First-principles data

Calculations on orthorhombic TiGeO4 (Cmmm) with PET-OMAD-S (machine-learned potential) yield an energy relative to the I-4m2 structure of -45.82 meV/atom.